{"compound": "triclinic Cu3GeO5", "space_group": "#2", "method": "HSE", "calculated Eg (direct) [eV]": 3.55, "density [g cm⁻³]": 5.75}
{"compound": "triclinic NbLa2Ba2As5", "space_group": "#2", "method": "r²SCAN", "calculated Eg (direct) [eV]": 0.74}
{"compound": "CoErO3 perovskite", "method": "HSE", "remark": "4f levels left out", "calculated Eg (direct) [eV]": 3.27}
{"compound": "triclinic Cu3H2Si4CO14", "space_group": "#2", "method": "r2SCAN+U+rVV10", "calculated Eg (direct) [eV]": 2.31}
{"compound": "monoclinic IrSr3O5", "space_group": "#4", "method": "r²SCAN", "calculated Eg (direct) [eV]": 0.22}
{"compound": "trigonal Ga2YLaO6", "space_group": "#157", "method": "r²SCAN", "calculated Eg (direct) [eV]": 3.50}
{"compound": "orthorhombic SnCr2Se5", "space_group": "#36", "method": "r2SCAN+rVV10", "calculated Eg (direct) [eV]": 0.64}
{"compound": "orthorhombic GaScMgO4", "space_group": "#74", "method": "r2SCAN+U", "calculated Eg (direct) [eV]": 4.14}
{"compound": "tetragonal HgK2Te2", "space_group": "#122", "method": "HSE", "calculated Eg (direct) [eV]": 1.54, "calculated band gap including spin-orbit coupling [eV]": 1.26}
{"compound": "monoclinic NbSc2O5", "space_group": "#12", "method": "r²SCAN", "calculated Eg (direct) [eV]": 0.64}
{"compound": "trigonal GaKSiO4", "space_group": "#159", "method": "HSE", "calculated Eg (direct) [eV]": 5.85}
{"compound": "C36N2S5", "space_group": "C2", "method": "HSE", "calculated Eg (direct) [eV]": 0.37}
{"compound": "monoclinic AlInNi2O5", "space_group": "#12", "method": "r2SCAN+U", "calculated Eg (direct) [eV]": 2.43}
{"compound": "orthorhombic CoBiGeO5", "space_group": "#55", "method": "r2SCAN+U+rVV10", "calculated Eg (direct) [eV]": 1.49}
{"compound": "hexagonal W2K3Br9", "space_group": "#176", "method": "HSEsol", "calculated Eg (direct) [eV]": 2.03, "density [g cm⁻³]": 4.78, "ΔE vs. competing phases [meV per atom]": 37}
{"compound": "orthorhombic Ni2HfO5", "space_group": "#58", "method": "HSE", "calculated Eg (direct) [eV]": 4.30, "density [g cm⁻³]": 7.99}